First-principles data

Zr₆MoCo₅ (space group Cmmm, No. 65) / DFT-r2SCAN / N_4d(E_F) of Zr in states/(eV·Zr atom) 0.63 / N_4d(E_F) of Mo in states/(eV·Mo atom) 0.52 / N_3d(E_F) of Co in states/(eV·Co atom) 0.26
Zr2Ru5Si2Sb (space group P4/mbm) / DFT-r2SCAN / N_4d(E_F) of Zr in states/(eV·Zr atom) 0.21 / N_4d(E_F) of Ru in states/(eV·Ru atom) 0.42 / N_3p(E_F) of Si in states/(eV·Si atom) 0.056 / N_5s(E_F) of Sb in states/(eV·Sb atom) 0.10 / N_5p(E_F) of Sb in states/(eV·Sb atom) 0.15